DFT results

amorphous InGaZnO4, O atom (bonded to 1 Ga and 3 Zn; 2.77 Å from the defect) at an O vacancy holding one H (charge +1; as H on metal; the missing O was bonded to 3 In and 1 Zn; nearest metals Zn at 1.9 Å, In at 2.0 Å, In at 2.4 Å, In at 2.4 Å and Ga at 3.5 Å)
functional: LAK on r2SCAN geometries
remark: such values missed their lab check; a learned potential made the glass
quadrupole coupling C_Q of ¹⁷O: -3.20 MHz